crystal & space group & system & functional & average nearest-neighbor distance ⟨d$_{NN}$⟩ [angstrom] & extent of the slab's atomic coordinates along the surface normal [angstrom] & shortest interatomic contact [angstrom] \\
\hline
RhAsP & P21/c & (010) surface, 11.8 Å film & r²SCAN & 2.298 & 10.42 & 2.196 \\
Cr$_{2}$Co(1 1 0) & I4/mmm, tetragonal & 8.5 Å film & r²SCAN & 2.360 & 6.801 & 2.321 \\
YbAu$_{2}$Si$_{2}$(1 0 0) & I4/mmm, tetragonal & 4.3 Å film & r²SCAN & 2.573 & 2.252 & 2.427 \\
TiNb$_{2}$Zn$_{6}$(10$\bar{1}$0) & P6/mmm, hexagonal & 18.9 Å film & r²SCAN & 2.564 & 17.24 & 2.387 \\